ZrWTe4 (P2/m)
functional: revPBE
density of states within about 0.2 eV of the Fermi level: 0.650 states/eV per atom

MnPdPt2 (P4mm)
functional: DFT-PBE
density of states within about 0.2 eV of the Fermi level: 1.116 states/eV per atom
spin polarisation near the Fermi level: 10.61 %
largest spin moment on one atom: 3.814 μB

HfZr2N3 (Immm), +2% biaxial strain in the (100) plane, other dimensions held
functional: DFT-r2SCAN
density of states within about 0.2 eV of the Fermi level: 0.328 states/eV per atom
energy relative to the unstrained cell: 18.15 meV/atom
mean in-plane stress, positive in tension: 11.54 GPa

InFeO3 (R3c), treated as non-magnetic
functional: DFT-r2SCAN
density of states within about 0.2 eV of the Fermi level: 1.239 states/eV per atom

NbMoCo4 (F-43m)
functional: PW91
density of states within about 0.2 eV of the Fermi level: 1.801 states/eV per atom

VCrSi2 (P21)
functional: DFT-PBEsol
density of states within about 0.2 eV of the Fermi level: 0.758 states/eV per atom

Sc4SiOCl4, 2D form
functional: DFT-PBE
density of states within about 0.2 eV of the Fermi level: 0.305 states/eV per atom

Ta2AuAg (Pmmm)
functional: WC
density of states within about 0.2 eV of the Fermi level: 0.783 states/eV per atom
mean Fermi velocity: 4.797 10⁵ m/s

AgCuSn (I4/mmm)
functional: DFT-PBE
density of states within about 0.2 eV of the Fermi level: 0.330 states/eV per atom

ordered NiGe0.5Si0.5 (Pmc21), -0.5% biaxial strain parallel to (010)
functional: DFT-r2SCAN
density of states within about 0.2 eV of the Fermi level: 0.260 states/eV per atom

YTi3N4 (Pm-3m)
functional: DFT-PBEsol
density of states within about 0.2 eV of the Fermi level: 0.422 states/eV per atom

AgCuNiSn (F-43m), +1% biaxial strain in the (001) plane
functional: DFT-PBE
density of states within about 0.2 eV of the Fermi level: 0.418 states/eV per atom
mean Fermi velocity: 8.008 10⁵ m/s
energy relative to the unstrained cell: 0.266 meV/atom

Ga2CO (P3m1)
functional: DFT-PBE
density of states within about 0.2 eV of the Fermi level: 0.131 states/eV per atom

ZrSSe, 2D form, cell parameters taken from MoSSe
functional: DFT-r2SCAN
density of states within about 0.2 eV of the Fermi level: 0.308 states/eV per atom

NiAs-type IrSn (P63/mmc), +1.5% uniaxial strain along [1-100]
functional: DFT-PBEsol
density of states within about 0.2 eV of the Fermi level: 0.423 states/eV per atom
mean Fermi velocity: 7.282 10⁵ m/s

bct tin (I4/mmm)
functional: rVV10
density of states within about 0.2 eV of the Fermi level: 0.588 states/eV per atom
mean Fermi velocity: 13.98 10⁵ m/s
shear modulus (Hill average): 9.28 GPa
Young's modulus (Hill average): 25.97 GPa
elastic constant C11: 46.06 GPa
elastic constant C12: 39.36 GPa
experiment: Sn (I41/amd): shear modulus = 20.8 GPa (polycrystal, rolled); Sn (tetragonal (white tin), I41/amd): Young's modulus = 53 GPa